| formula | space group | system | method | remark | transverse speed of sound in a polycrystal [km/s] | elastic Debye temperature [K] |
|---|---|---|---|---|---|---|
| MgCdZn4O6 | Pmm2, No. 25 | - | PBEsol | - | 2.481 | 360.2 |
| MoW5Ru2C2N2 | C2, No. 5 | - | PET-OMat-S (machine-learned potential) | - | 3.018 | 434.4 |
| Mg3Y6Cu2Ni | Cmmm | - | MACE-MPA-0 (machine-learned potential) | - | 2.317 | 266.8 |
| YCN2F | Cmcm, No. 63 | - | LDA | - | 3.631 | 540.8 |
| RuPt3 | Pm-3m, No. 221 | - | PBEsol | - | 2.513 | 343.0 |
| InAl3As2Sb2 | R3m, No. 160 | - | AM05 | - | 2.618 | 287.4 |
| MgZnCdO3 | P1, No. 1 | - | MACE-MPA-0+D3(BJ) (machine-learned potential) | - | 2.432 | 344.2 |
| ordered Al2Se1.5S1.5 | P1, No. 1 | - | PBE0 | - | 2.693 | 308.5 |
| KSbSe2 | C2/c, No. 15 | - | PBEsol | - | 1.385 | 144.7 |
| Ba2CaS3 | Immm, No. 71 | - | PBEsol | - | 2.683 | 289.8 |
| ScSbSe3 | P21/m, No. 11 | - | PBEsol | - | 1.682 | 187.1 |
| ordered Al0.5Ga1.5S3 | P1, No. 1 | - | PET-OMat-S+D3(BJ) (machine-learned potential) | - | 2.893 | 343.5 |
| HfZr3GeSi | C2 | - | PET-MAD-S 1.6 (machine-learned potential) | - | 3.067 | 375.2 |
| RbCd2BO3BrCl | R3, No. 146 | - | SevenNet-l3i5 (machine-learned potential) | - | 1.609 | 176.7 |
| Sr4Li3AgAs4 | Imm2 | - | r2SCAN | - | 2.826 | 321.5 |
| Zr6PtBiSb | P-6, No. 174 | - | SevenNet-l3i5 (machine-learned potential) | - | 1.768 | 210.1 |
| MgCd3Te3Se | Pm, No. 6 | - | PBEsol | - | 1.573 | 165.4 |
| Ga3Al2BP6 | P3m1 | - | PBEsol | - | 3.951 | 491.6 |
| MgZn5S2Te4 | Cm | - | PET-OMat-S+D3(BJ) (machine-learned potential) | - | 2.159 | 243.9 |
| Ta2TiMo9 | Immm, No. 71 | - | EAM (force field) | - | 3.101 | 408.7 |
| NbVN2 | Pmm2, No. 25 | (1+1) SL | PBEsol | - | 5.692 | 883.0 |
| V2Pd5Pt | I4/mmm | - | PBEsol | not the ground state | 2.883 | 396.3 |
| W3Fe5 | P4/mmm, No. 123 | - | HSE06 | - | 2.646 | 370.1 |
| AgPt3 | Pmmm, No. 47 | - | PBEsol | - | 1.794 | 242.8 |